Relaxed structures from a DFT study of an ordered monolayer of the sulfonic acid C4H10O3S (R-SO3H → RSO3* + H*, R = butyl, H* on a surface anion) on bare RuO2(110)

They can include metastable forms, forms that only their symmetry keeps from distorting, and reference structures, such as a clean host or a free molecule. Many lattices were held, and may come from another functional. Learned potentials proposed many of the starting structures, and made any amorphous part.

A slab (8 C, 20 H, 30 O, 12 Ru and 2 S atoms), relaxed in rev-vdW-DF2 with the first 12 atoms held:
72
Lattice="5.1393 -3.4846 0 3.544 5.2269 0 0 0 36" pbc="T T F"
O 2.57 -1.742 1
O 0 0 1
Ru 3.855 -2.614 2.229
O 4.937 -1.017 2.229
Ru 1.285 -0.871 2.229
O 2.367 0.725 2.229
Ru 4.342 0.871 2.229
O 6.316 1.017 2.229
Ru 1.772 2.613 2.229
O 3.747 2.759 2.229
O 2.57 -1.742 3.457
O 0 0 3.457
O 6.905 -0.876 4.147
O 4.339 0.863 4.147
O 4.538 -1.607 5.397
Ru 5.623 -0.005 5.381
O 1.966 0.133 5.397
O 6.708 1.595 5.393
Ru 3.052 1.735 5.378
Ru 8.678 1.735 5.404
O 4.139 3.338 5.393
Ru 6.11 3.476 5.404
O 4.328 0.879 6.625
O 1.784 2.603 6.628
O 6.109 3.478 7.346
O 3.539 5.217 7.345
O 4.921 -1.045 8.497
O 6.319 1.029 8.53
Ru 1.284 -0.866 8.568
Ru 6.887 -0.863 8.557
O 2.375 0.744 8.609
Ru 4.352 0.849 8.552
Ru 7.397 2.608 8.575
O 3.728 2.73 8.624
O 2.557 -1.728 9.795
O 3.553 5.205 9.796
O 6.617 -0.768 10.615
O 4.497 0.588 10.598
H 5.822 3.306 10.736
H 3.556 4.825 10.744
S 5.797 0.295 11.34
O 6.555 1.504 11.587
O 4.324 3.803 11.822
H 4.894 -1.435 12.636
O 2.356 0.142 12.839
C 5.298 -0.437 12.874
S 1.196 -0.718 13.081
H 4.459 0.204 13.192
H 2.041 2.247 13.544
O 0.068 -0.02 13.705
H 6.092 2.693 13.71
C 6.447 -0.484 13.877
H 6.963 0.487 13.907
C 5.258 3.215 14.207
H 4.402 2.525 14.297
H 5.363 -1.778 15.23
C 5.936 -0.839 15.277
H 2.916 -0.668 15.384
C 2.131 -1.426 15.553
H 5.241 -0.05 15.622
H 2.622 1.681 15.965
H 7.032 2.191 16.024
H 4.818 4.329 16.009
C 1.947 2.497 16.273
H 2.545 3.422 16.337
C 6.203 2.733 16.512
H 5.41 1.987 16.703
H 1.578 2.261 17.284
H 3.94 -1.162 17.668
C 3.134 -1.895 17.835
H 2.311 -1.373 18.351
H 7.063 2.556 18.514

A slab (8 C, 20 H, 30 O, 12 Ru and 2 S atoms), relaxed in rev-vdW-DF2 with the first 12 atoms held:
72
Lattice="0.9744 6.9692 0 -5.1393 3.4846 0 0 0 36" pbc="T T F"
O 0 0 1
O -2.569 1.742 1
Ru -1.285 0.871 2.229
O -0.202 2.467 2.229
Ru -3.854 2.613 2.229
O -2.772 4.21 2.229
Ru -0.797 4.356 2.229
Ru -3.367 6.098 2.229
O -1.393 6.244 2.229
O -3.962 7.986 2.229
O 0 0 3.457
O -2.569 1.742 3.457
O -0.797 4.35 4.143
O -3.373 6.096 4.143
O -0.602 1.879 5.399
Ru 0.486 3.482 5.377
O -3.171 3.622 5.393
Ru -2.085 5.223 5.371
O -0.999 6.827 5.397
Ru 0.972 6.965 5.405
O -3.568 8.568 5.39
Ru -1.599 8.708 5.408
O -0.812 4.366 6.614
O -3.351 6.089 6.624
O -1.609 8.713 7.35
O -4.16 10.44 7.348
O -0.222 2.444 8.473
Ru -0.781 4.34 8.535
O -3.95 7.996 8.518
Ru -3.847 2.628 8.592
O -2.759 4.223 8.62
Ru -3.394 6.1 8.553
O -1.416 6.22 8.624
Ru -0.317 7.822 8.562
O -2.548 1.733 9.809
O 0.952 6.975 9.797
O -0.603 4.169 10.56
O -3.731 6.136 10.625
H 0.655 6.88 10.775
H -1.669 8.409 10.756
S -4.487 7.251 11.34
O -3.623 8.38 11.615
O -0.421 7.283 11.889
H -0.405 2.096 12.505
C -0.079 3.1 12.809
H -0.97 3.741 12.91
S -0.72 6.961 13.334
O -1.429 5.689 13.459
H -3.763 9.421 13.639
H -4.66 4.199 13.862
O -1.406 8.095 13.952
H -3.642 5.826 14.106
C -4.369 6.652 14.074
C 0.881 6.785 14.128
H -3.748 7.558 14.072
H -0.847 2.326 15.252
C -0.138 3.164 15.31
H -0.766 4.071 15.283
C 0.804 6.621 15.646
H -3.258 3.793 15.875
H 0.185 5.747 15.901
H -2.472 9.021 15.856
H -0.672 0.525 16.094
C -3.905 2.976 16.243
C -4.473 6.586 16.606
H -3.879 5.662 16.66
H -3.765 7.423 16.68
H 0.007 3.133 17.489
C -3.909 2.97 17.771
H -2.891 2.838 18.17
H -4.31 3.913 18.177
H -3.557 9.12 18.168

A slab (8 C, 20 H, 30 O, 12 Ru and 2 S atoms), relaxed in rev-vdW-DF2 with the first 12 atoms held:
72
Lattice="5.1393 -3.4846 0 3.544 5.2269 0 0 0 36" pbc="T T F"
O 2.57 -1.742 1
O 0 0 1
Ru 3.855 -2.614 2.229
O 4.937 -1.017 2.229
Ru 1.285 -0.871 2.229
O 2.367 0.725 2.229
Ru 4.342 0.871 2.229
O 6.316 1.017 2.229
Ru 1.772 2.613 2.229
O 3.747 2.759 2.229
O 2.57 -1.742 3.457
O 0 0 3.457
O 6.916 -0.861 4.145
O 4.35 0.878 4.145
Ru 5.143 -3.476 5.406
Ru 2.577 -1.735 5.406
O 4.546 -1.594 5.387
Ru 5.631 0.005 5.378
O 1.975 0.147 5.389
O 6.716 1.608 5.403
Ru 3.062 1.749 5.374
O 4.15 3.353 5.404
O 4.331 0.882 6.624
O 1.787 2.606 6.618
O 5.157 -3.452 7.351
O 2.594 -1.712 7.351
O 4.948 -1.007 8.548
Ru 6.917 -0.828 8.541
O 6.348 1.064 8.479
Ru 3.871 -2.588 8.586
Ru 1.304 -0.845 8.569
O 2.404 0.777 8.631
Ru 4.384 0.886 8.552
O 3.756 2.765 8.588
O 2.563 -1.712 9.8
O 0.025 0.001 9.796
O 6.798 -0.565 10.573
O 4.689 0.828 10.619
H 2.4 -1.527 10.789
H 0.224 -0.053 10.786
S 5.518 -0.229 11.351
O 4.752 -1.414 11.653
O 1.351 -0.795 11.855
H 6.468 1.568 12.507
C 6.163 0.55 12.806
H 7.084 -0.024 13.009
S 5.002 4.237 13.349
H 2.256 1.188 13.465
O 2.734 -1.616 13.683
H 5.63 -2.382 13.772
H 4.443 1.324 13.863
O 3.834 3.531 13.881
C 5.223 0.562 14.012
C 1.468 0.663 14.03
H 4.722 -0.412 14.124
H 6.62 1.821 15.059
C 6.045 0.907 15.262
H 6.786 0.109 15.437
C 1.746 0.679 15.535
H 2.51 -0.083 15.77
H 2.21 1.651 15.773
H 4.882 -2.267 16.139
H 3.624 4.712 16.224
C 0.517 0.478 16.419
H 4.489 1.955 16.368
C 5.195 1.12 16.512
H 4.61 0.222 16.771
H 5.834 1.364 17.377
C 0.856 0.62 17.902
H 1.272 1.618 18.12
H 1.606 -0.127 18.209
H 5.105 -3.003 18.536

A slab (8 C, 20 H, 42 O, 18 Ru and 2 S atoms), relaxed in rev-vdW-DF2 with the first 18 atoms held:
90
Lattice="-1.5952 8.7116 0 -6.1137 -3.4846 0 0 0 36" pbc="T T F"
O 0 0 1
O -2.569 1.742 1
O -5.139 3.484 1
O -6.316 -1.017 2.229
Ru -4.341 -0.871 2.229
O -2.367 -0.726 2.229
Ru -1.285 0.871 2.229
O -4.937 1.017 2.229
Ru -3.854 2.613 2.229
O -2.772 4.21 2.229
Ru -6.424 4.356 2.229
Ru -0.797 4.356 2.229
O -5.341 5.952 2.229
Ru -3.367 6.098 2.229
O -1.393 6.244 2.229
O 0 0 3.457
O -2.569 1.742 3.457
O -5.139 3.484 3.457
O -4.335 -0.859 4.141
O -6.896 0.884 4.142
O -3.357 6.117 4.142
Ru -6.106 -3.47 5.4
Ru -3.056 -1.728 5.37
O -1.965 -0.127 5.407
Ru -5.614 0.008 5.375
O -4.534 1.611 5.4
Ru -2.565 1.756 5.406
O -0.596 1.897 5.38
O -7.098 3.358 5.408
Ru -5.127 3.497 5.402
O -3.157 3.639 5.369
Ru -2.073 5.237 5.365
O -5.73 5.379 5.376
O -4.346 -0.867 6.633
O -6.893 0.866 6.615
O -3.372 6.109 6.594
O -6.069 -3.397 7.343
O -2.551 1.788 7.347
O -5.092 3.539 7.332
O -1.336 6.31 8.442
O -2.335 -0.7 8.527
Ru -6.893 0.943 8.53
Ru -3.294 6.141 8.5
Ru -4.305 -0.822 8.583
Ru -1.248 0.919 8.604
O -4.919 1.07 8.577
Ru -3.836 2.658 8.596
O -2.748 4.237 8.551
Ru -6.383 4.44 8.585
O -5.26 6.018 8.623
O -6.285 -0.933 8.67
O -6.095 -3.456 9.665
O -2.568 1.725 9.929
O -5.138 3.546 9.909
H -3.03 1.05 10.492
O -3.019 6.134 10.539
O -4.129 -0.583 10.611
H -4.816 4.125 10.645
O -0.942 4.702 10.614
S -2.12 5.259 11.388
O -5.656 5.803 11.529
H -0.407 1.995 11.634
S -4.181 -1.498 11.868
H -7.189 3.793 11.883
O -2.858 4.228 12.081
C -5.845 -1.236 12.468
C -1.432 6.45 12.519
H -5.921 -0.157 12.661
O -3.235 -0.963 12.829
H -5.595 2.081 12.774
H -2.316 6.796 13.084
C -6.439 2.409 13.408
H -6.001 -3.139 13.454
H -2.157 1.432 13.467
C -6.122 -2.076 13.71
H -5.606 4.356 13.838
H -6.806 1.526 13.961
C -1.417 1.634 14.262
C -5.942 3.467 14.399
H -5.37 -1.846 14.488
H -1.538 2.696 14.544
H -3.938 2.671 14.615
H -6.781 3.789 15.042
H -1.651 -0.329 15.172
C -4.793 2.94 15.253
C -1.699 0.732 15.464
H -5.092 2.043 15.82
H -2.703 0.913 15.876
H -4.449 3.697 15.974
H -0.966 0.901 16.27

A slab (8 C, 20 H, 42 O, 18 Ru and 2 S atoms), relaxed in rev-vdW-DF2 with the first 18 atoms held:
90
Lattice="7.7089 -5.2269 0 3.544 5.2269 0 0 0 36" pbc="T T F"
O 5.139 -3.485 1
O 2.57 -1.742 1
O 0 0 1
Ru 6.424 -4.356 2.229
O 7.507 -2.76 2.229
Ru 3.855 -2.614 2.229
O 4.937 -1.017 2.229
Ru 1.285 -0.871 2.229
Ru 6.911 -0.871 2.229
O 8.886 -0.725 2.229
O 2.367 0.725 2.229
Ru 4.342 0.871 2.229
O 6.316 1.017 2.229
Ru 1.772 2.613 2.229
O 3.747 2.759 2.229
O 5.139 -3.485 3.457
O 2.57 -1.742 3.457
O 0 0 3.457
O 6.898 -0.889 4.141
O 4.331 0.852 4.145
O 1.759 2.596 4.144
O 7.101 -3.353 5.409
Ru 8.184 -1.75 5.374
O 4.533 -1.619 5.417
O 9.27 -0.155 5.364
Ru 5.624 -0.017 5.376
Ru 11.239 -0.012 5.404
O 1.958 0.126 5.417
O 6.706 1.582 5.366
Ru 3.049 1.73 5.372
Ru 8.675 1.726 5.406
O 4.129 3.332 5.369
Ru 6.102 3.466 5.398
O 9.464 -2.6 6.613
O 6.915 -0.878 6.635
O 4.354 0.859 6.61
O 11.175 -0.08 7.336
O 8.632 1.653 7.345
O 6.057 3.37 7.335
O 2.316 0.63 8.398
O 7.456 -2.851 8.531
O 4.886 -1.069 8.521
Ru 4.272 0.806 8.525
Ru 1.728 2.508 8.525
Ru 6.859 -0.966 8.584
Ru 9.9 0.773 8.597
Ru 7.337 2.545 8.601
O 3.682 2.694 8.581
Ru 4.793 4.268 8.568
O 8.827 -0.832 8.686
O 6.259 0.91 8.669
O 6.074 3.441 9.682
O 5.121 -3.468 9.906
O 3.546 5.181 9.888
H 5.592 -2.794 10.472
H 0.455 0.61 10.479
O 6.589 -1.235 10.594
O 4.031 0.87 10.581
O 1.758 1.973 10.585
S 2.917 1.451 11.435
O 8.807 -0.631 11.543
H 6.618 1.264 11.553
H 3.383 3.722 11.558
S 7.427 -0.906 11.877
C 3.608 2.891 12.243
H 4.696 2.733 12.27
O 2.437 0.484 12.388
C 6.688 0.624 12.448
O 7.149 -1.965 12.83
H 5.67 0.362 12.781
H 3.439 -1.933 12.952
H 8.574 1.366 13.201
H 10.686 0.042 13.413
C 7.527 1.284 13.541
H 9.609 -2.214 13.572
C 2.996 3.121 13.625
C 6.998 2.683 13.874
C 3.349 4.522 14.137
H 0.9 -0.577 14.168
H 5.949 2.611 14.217
H 3.363 2.348 14.324
H 7.526 0.652 14.447
H 5.342 -1.759 14.622
C 4.29 -1.836 14.94
H 3.907 -0.819 15.125
H 9.363 -0.568 15.502
C 10.458 -0.435 15.515
H 7.125 -4.633 15.844
H 4.264 -2.385 15.895
H 3.158 4.102 16.272

A slab (8 C, 20 H, 42 O, 18 Ru and 2 S atoms), relaxed in rev-vdW-DF2 with the first 18 atoms held:
90
Lattice="-1.5952 8.7116 0 -6.1137 -3.4846 0 0 0 36" pbc="T T F"
O 0 0 1
O -2.569 1.742 1
O -5.139 3.484 1
O -6.316 -1.017 2.229
Ru -4.341 -0.871 2.229
O -2.367 -0.726 2.229
Ru -1.285 0.871 2.229
O -4.937 1.017 2.229
Ru -3.854 2.613 2.229
O -2.772 4.21 2.229
Ru -6.424 4.356 2.229
Ru -0.797 4.356 2.229
O -5.341 5.952 2.229
Ru -3.367 6.098 2.229
O -1.393 6.244 2.229
O 0 0 3.457
O -2.569 1.742 3.457
O -5.139 3.484 3.457
O -4.341 -0.863 4.143
O -6.902 0.873 4.145
O -3.363 6.107 4.142
Ru -6.107 -3.479 5.403
Ru -3.059 -1.735 5.372
O -1.965 -0.137 5.398
Ru -5.618 0.002 5.381
O -4.536 1.606 5.397
Ru -2.566 1.746 5.403
O -0.595 1.886 5.392
O -7.105 3.347 5.393
Ru -5.133 3.491 5.397
O -3.164 3.63 5.382
Ru -2.077 5.231 5.368
O -5.733 5.375 5.378
O -4.339 -0.869 6.641
O -6.9 0.861 6.618
O -3.377 6.11 6.598
O -6.09 -3.443 7.336
O -5.111 3.508 7.322
O -2.564 1.747 7.356
O -2.774 4.228 8.514
Ru -0.814 4.395 8.536
Ru -3.335 6.114 8.505
O -1.369 6.286 8.474
O -6.288 -0.966 8.638
Ru -4.318 -0.84 8.587
O -2.346 -0.724 8.574
Ru -1.28 0.909 8.608
O -4.963 1.038 8.596
Ru -3.843 2.613 8.607
Ru -6.397 4.378 8.559
O -5.316 5.98 8.608
O -2.552 1.776 9.691
O -1.597 8.684 9.845
O -5.134 3.489 9.909
H -5.578 -3.142 10.627
O -4.252 -0.631 10.637
O -1.032 4.636 10.629
O -3.162 5.994 10.559
H -4.798 4.046 10.651
S -2.212 5.175 11.408
O -5.954 5.798 11.575
H -0.516 2.283 11.796
S -4.297 -1.467 11.904
H -7.316 3.727 11.856
O -2.914 4.138 12.132
C -1.552 6.405 12.516
C -5.895 -1.087 12.612
O -3.245 -1.095 12.822
H -5.699 2.091 12.815
H -5.852 -0.024 12.88
H -2.446 6.759 13.059
C -6.554 2.422 13.432
H -6.128 -3.038 13.485
H -2.24 1.588 13.513
C -6.216 -1.987 13.8
H -5.755 4.397 13.793
H -6.909 1.556 14.018
C -1.517 1.728 14.336
C -6.081 3.525 14.385
H -5.471 -1.829 14.601
H -4.065 2.772 14.647
H -1.625 2.776 14.671
H -6.93 3.858 15.009
H -1.8 -0.274 15.14
C -4.93 3.052 15.267
C -1.844 0.772 15.482
H -2.856 0.946 15.875
H -5.219 2.174 15.869
H -4.606 3.843 15.96
H -1.133 0.892 16.317

A slab (4 C, 10 H, 27 O, 12 Ru and 1 S atoms), relaxed in rev-vdW-DF2 with the first 12 atoms held:
54
Lattice="5.1393 -3.4846 0 3.544 5.2269 0 0 0 36" pbc="T T F"
O 2.57 -1.742 1
O 0 0 1
Ru 3.855 -2.614 2.229
O 4.937 -1.017 2.229
Ru 1.285 -0.871 2.229
O 2.367 0.725 2.229
Ru 4.342 0.871 2.229
O 6.316 1.017 2.229
Ru 1.772 2.613 2.229
O 3.747 2.759 2.229
O 2.57 -1.742 3.457
O 0 0 3.457
O 4.33 0.861 4.143
O 1.768 2.601 4.145
O 4.535 -1.61 5.399
Ru 5.623 -0.008 5.369
O 1.965 0.131 5.408
O 6.704 1.593 5.371
Ru 3.05 1.736 5.377
Ru 8.675 1.732 5.401
O 4.139 3.334 5.383
Ru 6.109 3.474 5.398
O 6.897 -0.859 6.62
O 4.358 0.864 6.614
O 6.095 3.437 7.333
O 8.629 1.7 7.35
O 2.337 0.685 8.458
Ru 4.294 0.848 8.527
Ru 1.761 2.571 8.546
O 4.92 -1.023 8.594
Ru 7.37 2.58 8.624
O 3.735 2.726 8.57
Ru 4.802 4.331 8.587
O 6.258 0.964 8.667
O 3.532 5.196 9.674
O 6.097 3.481 9.979
H 3.012 -1.064 10.528
O 3.904 0.796 10.63
O 1.911 2.363 10.627
S 2.886 1.568 11.464
H 4.426 3.317 11.603
H 8.273 1.849 12.008
H 6.7 1.05 12.108
O 2.212 0.675 12.378
C 3.875 2.744 12.365
C 7.568 1.374 12.71
H 4.592 2.09 12.886
H 3.145 -1.94 13.312
C 3.117 3.645 13.342
C 7.149 2.396 13.767
H 2.404 3.044 13.935
H 3.881 4.01 14.052
H 4.483 -2.49 14.341
H 6.429 1.97 14.488

A slab (4 C, 10 H, 27 O, 12 Ru and 1 S atoms), relaxed in rev-vdW-DF2 with the first 12 atoms held:
54
Lattice="0.9744 6.9692 0 -5.1393 3.4846 0 0 0 36" pbc="T T F"
O 0 0 1
O -2.569 1.742 1
Ru -1.285 0.871 2.229
O -0.202 2.467 2.229
Ru -3.854 2.613 2.229
O -2.772 4.21 2.229
Ru -0.797 4.356 2.229
Ru -3.367 6.098 2.229
O -1.393 6.244 2.229
O -3.962 7.986 2.229
O 0 0 3.457
O -2.569 1.742 3.457
O -0.792 4.357 4.143
O -3.368 6.104 4.144
Ru -2.567 1.746 5.398
O -0.596 1.884 5.389
Ru -5.135 3.486 5.4
O -3.165 3.628 5.385
Ru -2.08 5.231 5.37
O -0.994 6.832 5.394
Ru -4.651 6.97 5.376
O -3.562 8.572 5.393
O -0.809 4.37 6.611
O -3.354 6.087 6.624
O -2.558 1.761 7.327
O -5.122 3.494 7.353
O -0.211 2.489 8.53
Ru -0.773 4.379 8.522
Ru -3.382 6.129 8.545
O -3.945 8.01 8.502
Ru -1.28 0.869 8.596
Ru -3.834 2.647 8.609
O -2.737 4.251 8.641
O -1.414 6.248 8.608
O -5.133 3.495 9.68
O -1.595 8.675 9.922
O -0.538 4.344 10.617
H -2.115 2.1 10.708
O -3.648 6.337 10.692
S 0.235 3.297 11.384
H -3.726 9.368 11.726
O -0.628 2.197 11.801
H -2.416 8.361 12.391
C -3.409 8.787 12.61
H -3.352 4.368 12.69
C -4.389 7.648 12.857
H -0.205 4.523 13.278
H -3.986 6.868 13.522
H -2.219 3.326 13.58
C -3.207 3.811 13.63
C -3.328 9.73 13.815
H 0.832 6.742 13.946
H -3.195 4.53 14.465
H -3.139 9.151 14.738

A slab (4 C, 10 H, 27 O, 12 Ru and 1 S atoms), relaxed in rev-vdW-DF2 with the first 12 atoms held:
54
Lattice="5.1393 -3.4846 0 3.544 5.2269 0 0 0 36" pbc="T T F"
O 2.57 -1.742 1
O 0 0 1
Ru 3.855 -2.614 2.229
O 4.937 -1.017 2.229
Ru 1.285 -0.871 2.229
O 2.367 0.725 2.229
Ru 4.342 0.871 2.229
O 6.316 1.017 2.229
Ru 1.772 2.613 2.229
O 3.747 2.759 2.229
O 2.57 -1.742 3.457
O 0 0 3.457
O 6.916 -0.857 4.141
O 4.352 0.879 4.143
Ru 2.576 -1.732 5.404
O 4.548 -1.594 5.384
Ru 0.008 0.008 5.401
Ru 5.63 0.008 5.373
O 1.975 0.151 5.373
O 6.719 1.61 5.408
Ru 3.063 1.749 5.366
O 4.148 3.352 5.4
O 4.327 0.883 6.617
O 1.784 2.599 6.606
O 0.035 0.033 7.335
O 2.587 -1.678 7.355
Ru 6.918 -0.82 8.516
Ru 4.376 0.892 8.543
O 6.341 1.061 8.457
Ru 3.865 -2.578 8.595
O 4.967 -0.998 8.562
Ru 1.303 -0.833 8.627
O 3.749 2.773 8.593
O 2.393 0.798 8.659
O 2.595 -1.71 9.687
O 5.139 -3.462 9.983
H 8.216 1.088 10.531
O 6.849 -0.415 10.596
O 4.602 0.759 10.632
S 5.738 0.188 11.447
H 4.405 -1.736 11.672
H 1.586 0.951 12.043
C 5.071 -1.194 12.36
O 6.291 1.162 12.358
C 1.055 1.4 12.9
H 1.944 -1.244 13.234
H 4.464 -0.735 13.157
H 8.344 1.537 13.303
H 1.79 2.012 13.453
C 0.506 0.291 13.805
C 1.575 -0.746 14.146
H 5.236 -2.747 14.729
H 2.435 -0.284 14.66
H 4.72 3.697 14.809
